Y3BiO6 (Ia-3), neutral Bi vacancy, Bi-rich; r²SCAN; formation enthalpy 4.5 eV
cubic Co3CdN (Pm-3m); r²SCAN; computed band gap 0.0 eV
trigonal Ta7N9 (P321); r²SCAN; calculated density 12.88 g/cm³; E_coh per atom 7.43 eV/atom; DOS at EF 0.18 per eV per atom
monoclinic LiMgCoO3 (C2/m); HSE06; computed direct gap Eg^dir 4.41 eV
AcCl3 (P63/m); r2SCAN+rVV10; compression modulus 32 GPa
N-apatite (Gd5Si3O12N), (0001) facet; r²SCAN; surface formation energy 1.0 J m-2
YAl2 (I41/amd); r²SCAN; magnetization M 0.0 μB per atom
monoclinic ZrTi2N3 (C2/m); r²SCAN; enthalpy of formation -1.9 eV/atom
monoclinic Ca2BeGeSiO7 (P2_1); r2SCAN+rVV10; calculated density 3.57 g/cm³; energy above the lowest-energy combination of other phases 6 meV per atom; E_coh per atom 6.07 eV/atom
rhombohedral Al3RuO6 (R32), (0001) facet; r²SCAN; surface formation energy 1.6 J m-2
trigonal Ba2Au7Pb12 (P-3); r²SCAN; rigidity modulus 12 GPa; tensile modulus 34 GPa
cubic CdRh2Se4 (Fd-3m); HSE06; computed direct gap Eg^dir 1.53 eV; computed Eg (with SOC) 1.15 eV